DFT results

We ran PBEsol on RhScGe (space group P$\bar{6}$2m) (uniaxial strain ∥ [11$\bar{2}$0]: -0.8%) and found that its volume is 16.0 Å3/atom. We ran LDA on Ta$_5$Mn$_3$ (space group P4/mmm) and found that its density of electronic states g(E) within roughly 0.2 eV on either side of the Fermi level is 0.389 states/eV per atom. We ran MACE-MPA-0 (machine-learned potential) on GaCu$_9$Sc$_2$ (space group P4/mmm) (lattice parameters set to Sc$_2$Co$_9$Ga values) and found that its C44 is 74.27 GPa, its Poisson's ratio (Voigt–Reuss–Hill average) is 0.386, its longitudinal wave velocity of the polycrystalline aggregate is 5.563 km s⁻¹, its polycrystalline shear wave velocity is 2.400 km s⁻¹ and its Debye temperature derived from elastic moduli is 348.1 K. We ran r2SCAN on ordered HfTe$_{0.25}$Se$_{0.75}$ (space group C2) (-1.6% (010) biaxial strain) and found that its lattice parameter a is 5.021 Å, its unit cell dimension b is 12.69 Å, its c is 5.020 Å, its D$_{calc}$ is 11.20 g/cm³, its mean nearest-neighbour (NN) spacing is 2.704 Å and its shortest Se–neighbor distance in the first coordination shell is 2.678 Å. When CdGeN$_2$ (space group I$\bar{4}$2d) is calculated with r2SCAN, the Voigt–Reuss–Hill shear modulus is 73.22 GPa, the VRH-averaged elastic modulus E is 191.0 GPa, the C11 is 248.4 GPa, the C12 is 122.4 GPa and the C13 is 138.0 GPa. When cubic VSrO$_3$ (space group Pm$\bar{3}$m) (shear strain of +6.75% between the [110] and [001] directions) is calculated with PBEsol, the density of electronic states g(E) within roughly 0.2 eV on either side of the Fermi level is 0.323 states/eV per atom. We ran LAK on ordered Hf$_{0.5}$Zr$_{0.5}$Fe$_2$ (space group F$\bar{4}$3m) (lattice parameters set to HfFe$_4$Pd values) and found that its density of electronic states g(E) within roughly 0.2 eV on either side of the Fermi level is 0.512 states/eV per atom, its spin polarization near the Fermi level is 13.58 % and its maximum site-projected spin moment is 2.432 μ_B. We ran HSE06+D3 on AlI2Br (space group C2/m) and found that its I-site bond distance averaged over the first neighbor shell is 2.585 Å. When La$_3$SrTe$_4$ (space group Cmmm) is calculated with HSE06 (remark: doubtful: it includes the strain energy of another functional's geometry), the formation energy per atom is -1.82 eV atom⁻¹. We ran r2SCAN on MnRhCoGe (space group F-43m) and found that its volume is 12.8 Å3/atom. When ε-Cu3Sn (space group Pmmn) (-1.2% uniaxial strain along [010]) is calculated with r2SCAN, the density of electronic states g(E) within roughly 0.2 eV on either side of the Fermi level is 0.261 states/eV per atom, the energy relative to the unstrained structure is 0.651 meV atom⁻¹ and the uniaxial tensile stress (negative in compression) is -1.078 GPa. When Mo$_2$ZrO$_8$ (space group P$\bar{3}$m1) (uniaxial strain ∥ [1$\bar{1}$00]: -1%) is calculated with HSE06+D3, the average strain perpendicular to the loading direction is 0.536 %.